Simulation summary

Compound & Functional & Remark & Highest zone-center phonon [cm-1] \\
\hline
pyrite-type ZnO$_2$ & r2SCAN meta-GGA & without LO-TO splitting & 882 \\
A15 Nb$_3$Au & PET-OMat-S (machine-learned potential) & without LO-TO splitting & 234 \\